crystal, system, method, remark, "intrinsic coercive field from the maximum slope of the switching path, forward [MV/cm]", "intrinsic switching field from the maximum slope of the energy path, backward [MV/cm]"
wurtzite GaN with Zn on 16.7% of the cation sites and Zr on 16.7% of the cation sites, "(0001) film at +2% biaxial strain, one quasi-random Ga32Zn8Zr8N48 cell, uniform polarization reversal through the layered hexagonal structure", DFT-PBEsol, the same calculation in r2SCAN+rVV10 missed its lab check; real films switch at far lower fields, 22.7, 22.5
wurtzite AlN with Hf on 6.25% of the cation sites and compensating vacancies on 2.08% of the cation sites, "(0001) film at -2% biaxial strain, one quasi-random Al44Hf3N48 cell, uniform polarization reversal through the layered hexagonal structure", DFT (LDA), the same calculation in r2SCAN+rVV10 missed its lab check; real films switch at far lower fields, 37.6, 37.6
polar Pca2₁ phase of ZrO2 with 6.25 cat.% In and compensating vacancies on 1.56% of O sites, "ε = -2% (biaxial), (001) film, Zr30In2O63 SQS supercell, uniform P reversal, spacer and polar layers trading places", DFT (LDA), the same calculation in r2SCAN+rVV10 missed its lab check; real films switch at far lower fields, 10.4, 8.6
polar orthorhombic (Pca21) Hf0.5Zr0.5O2 with Al on 3.12% of the cation sites and P on 3.12% of the cation sites, "zero pressure, single Hf15Zr15AlPO64 SQS realization, uniform (no nucleation or domain walls) switching via Pbcm with through-plane O displacement past the cations", DFT-PBEsol, the same calculation in r2SCAN+rVV10 missed its lab check; real films switch at far lower fields, 24.1, 24.9